Calculated properties

According to r2SCAN+rVV10, a Pd7Se2 (001)/LiCoO2 (10-14) junction (remark: this method failed a lab check: work of separation) has a work of separation W_sep of 1.39 J m-2.
According to r2SCAN+rVV10, an YPt3 (100)/NiB (010) junction has a work of separation W_sep of 4.59 J m-2, a shortest interfacial contact distance of 2.15 angstrom and a ΔΦ (film relative to the substrate) of 0.17 eV.